Rh5Pt3 [P4/mmm], (110) slab, 3.8 Å thin film by DFT (r2SCAN) → work function 5.59 eV
CrIr2Rh [Ama2], (100) slab, 8.5 Å thin film by PBEsol+DMFT → largest local d moment surviving at long times in the paramagnet 2.671 Bohr magnetons, largest instantaneous d-electron local moment 3.240 Bohr magnetons
Co7Ge3Si [P3m1] by DFT (PBEsol) → mean density of states in a window of roughly ±0.4 eV centred on EF 1.175 states/eV per atom, spin polarisation of the electronic states near the Fermi level -22.79 %, highest spin moment of any atom 0.955 Bohr magnetons
chalcopyrite CuGaSe2, substitutional Cr impurity at the Cu site (CrCu), sublattice concentration 1/8 by hybrid DFT (HSE06) → theoretical energy separation between the highest filled and lowest empty states 0.668 eV, total magnetization of the cell 5 Bohr magnetons, highest spin moment of any atom 4.106 Bohr magnetons
Cd7STe6 [R3m], neutral Te vacancy (VTe) (site 3 of 6), simulation box of 42 atoms by hybrid DFT (HSE06) → theoretical widest gap in the density of states around EF 1.136 eV, theoretical energy separation between the highest filled and lowest empty states 1.136 eV
KLi2AcBi2 [P-3m1], substitutional Cd impurity at the Li site (CdLi), sublattice concentration 1/8 by rev-vdW-DF2 (remark: doubtful: it includes the strain energy of another functional's geometry) → substitution energy E_sub 0.91 eV
FePtNi2 [I4/mmm], (100) slab, 3.6 Å thin film by hybrid DFT (HSE06) (remark: doubtful: the cells may be in different spin or electronic states, so their differences needn't come from the stated change) → work function 4.44 eV
ZrNiCuAl [F-43m], (110) slab, 4.3 Å thin film by HSE12s (remark: doubtful: it includes the strain energy of another functional's geometry) → surface energy γ 1.83 J m⁻²
tetragonal perovskite SrRuO3 [I4/mcm], substitutional Ir impurity at the Ru site (IrRu), sublattice concentration 1/8 by hybrid DFT (HSE06) → total magnetization of the cell 15 Bohr magnetons, highest spin moment of any atom 1.617 Bohr magnetons
ordered Ga0.5Al0.5Se, substitutional Bi impurity at the Se site (BiSe) (next to 3 Ga) in a sheet, 12.5% Bi doping by hybrid DFT (HSE06) → theoretical widest gap in the density of states around EF 1.286 eV, theoretical energy separation between the highest filled and lowest empty states 0.000 eV
Zn2SnSeS3 [Cm] by DFT (PBEsol) → threshold energy for strong absorption (10 per micrometer) 2.243 eV, R(589 nm) 26.72 %, optical constant n at 589 nm 3.086, extinction coefficient k at 589 nm 0.389, optical constant n at 193 nm 2.269, extinction coefficient k at 193 nm 2.042
MnAl2O4 spinel by hybrid DFT (HSE06) (remark: not the ground state) → theoretical E_gap 4.04 eV
CdZnSe2 [I-42d], neutral Cd-on-Zn antisite, 32-atom cell, from the pure elements by SevenNet-0 (machine-learned potential) → E_f 0.25 eV
laitakarite (Bi4Se3) [R-3m], Cd substituting for Bi (3-fold site), 1 in 16 by vdW-DF-cx (remark: doubtful: it includes the strain energy of another functional's geometry) → substitution energy E_sub 1.01 eV
VCl3 [P-31m] by rVV10 → magnetic moment per atom 0.50 Bohr magnetons per atom
Ba2IrO4 [I4/mmm], substitutional C impurity at the O site (CO) (next to 1 Ir), sublattice concentration 1/20 by hybrid DFT (HSE06) → mean density of states in a window of roughly ±0.4 eV centred on EF 0.282 states/eV per atom
MnV2S6 [C2/m] by optPBE-vdW (remark: doubtful: it includes the strain energy of another functional's geometry) → formation energy from the elements -0.90 eV/atom
CaRh4P3 [P4/mmm], neutral P vacancy (8-fold site), 32-atom cell by rev-vdW-DF2 → mean density of states in a window of roughly ±0.4 eV centred on EF 0.354 states/eV per atom
AuSn3 [C2], neutral Sn vacancy (VSn) (14-fold site), simulation box of 32 atoms by hybrid DFT (HSE06) → mean density of states in a window of roughly ±0.4 eV centred on EF 0.371 states/eV per atom
BiSb3Se6 [Cm], substitutional Ge impurity at the Sb site (GeSb) (site 3 of 3), sublattice concentration 1/9 by r2SCAN+rVV10 → cell parameter a 6.954 angstrom, unit-cell edge length b 4.042 angstrom, lattice constant c 19.45 angstrom, average distance from the impurity site to the 6 nearest atoms 2.825 angstrom, atomic volume change ΔΩ/Ω0 -2.006 %
TaMoTe4 [Pmn21] by r2SCAN+SOC (remark: doubtful: it includes the strain energy of another functional's geometry) → formation energy from the elements -0.35 eV/atom
Zr2TiCo6P6 [Fmmm] by SevenNet-0 (machine-learned potential) → formation energy from the elements -0.90 eV/atom
Ga5AlN3P3 [Cm], neutral H interstitial, 36-atom cell, from the pure elements by DFT (r2SCAN) → E_f 1.86 eV
Mn6Fe6Co2Ni [Cm] by MACE-MPA-0 (machine-learned potential) → mean atomic volume 10.8 Å³ per atom
ordered TiIn0.5Al0.5 [P4/mmm], (110) slab, 6.1 Å thin film by DFT (PBEsol) → work function 4.15 eV
Ni7SiAl8 [Fd-3m], two solute atoms far from each other by PET-OMAD-S (machine-learned potential) → pair interaction energy E_int (negative values indicate attraction) 0.290 eV
ordered MgS0.2Te0.8 [I-4m2], (100) slab, 6.7 Å thin film by DFT (r2SCAN) (remark: doubtful: the cells may differ in a second way, such as a distortion that only some of them made, so their differences needn't come from the stated change) → theoretical smallest direct gap 2.656 eV
Au2PdCu3 [P4/mmm] by PET-OMat-S (machine-learned potential) → mean atomic volume 14.4 Å³ per atom
Fe3O4 [Fd-3m], substitutional W impurity at the Fe site (WFe) (4-fold site), sublattice concentration 1/12 by DFT (PBEsol) → cell parameter a 8.473 angstrom, average distance from the impurity site to the 4 nearest atoms 1.805 angstrom, atomic volume change ΔΩ/Ω0 16.75 %
NbVMn2 [P4/mmm], (110) slab, 6.2 Å thin film by vdW-DF2 → magnetic moment per atom 0.22 Bohr magnetons per atom
1T-HfS2, substitutional Mg impurity at the Hf site (MgHf), sublattice concentration 1/9 by r2SCAN+rVV10 → cell parameter a 3.637 angstrom, lattice constant c 5.733 angstrom, average distance from the impurity site to the 6 nearest atoms 2.582 angstrom, atomic volume change ΔΩ/Ω0 -2.161 %
ordered TiV4Ge0.5Si2.5 [P1], neutral Ti vacancy (Vac_{Ti}), simulation box of 32 atoms by DFT (LDA) → mean density of states in a window of roughly ±0.4 eV centred on EF 0.819 states/eV per atom